Computed values

According to hybrid DFT (HSE06), a potassium substitutional on aluminum in wurtzite aluminum nitride (charge state -1, total spin 1/2, point group approx. Cs) has a net unpaired spin on all aluminum atoms combined of 0.00 electrons, a net unpaired spin on all potassium atoms combined of 0.05 electrons and a net unpaired spin on all nitrogen atoms combined of 0.95 electrons.